a regular Si atom (as a self-trapping site) near the interface of SiO2 on Si3N4, 2.4 Å into the amorphous Si3N4 from interface 1, at a site bonded to 4 N
functional: HSE
remark: one site in one model; the glass itself may hold the carrier; this method missed its lab check; includes rebonding
vertical defect level above the valence band edge of amorphous Si3N4, charge state -2 to -1: 2.77 eV
structural relaxation energy after vertical charging, q = -2 to q = -1: 1.42 eV
ΔQ = (Σ m_i ΔR_i²)^½ between charge states -1 and -2: 3.5 amu^½ Å